Simulation summary

Compound & Case & Theory & Remark & Solute binding energy relative to a substitutional site in bulk Mo, negative if bound [eV] \\
\hline
tantalum at the Σ5 (001) twist grain boundary in body-centered cubic molybdenum & solute on the most highly compressed Mo site, 0.99 nm² of boundary per solute atom & r2SCAN & this method missed its lab check & 0.34 \\